First-principles data

formula; case; method; remark; isotropic Ga-69 hyperfine coupling of the atom with the most spin (charge state 0) [MHz]
interface-adjacent H interstitial in the SiO2/GaN(1-100) heterostructure; depth of 0.1 Å in amorphous SiO2 from interface 1, 1 N neighbor(s) in charge state +1, 1 N neighbor(s) in charge state -1; DFT-HSE06; "one site in one model; the H stays a proton, with its electrons on the stack's own atoms; this method missed its lab check"; 2020.4